G0W0 with the Bethe-Salpeter equation (from r2SCAN) predicts that NaCl-type strontium telluride has a theoretical exciton binding energy E_b accounted for in the optical band gap of 0.22 eV.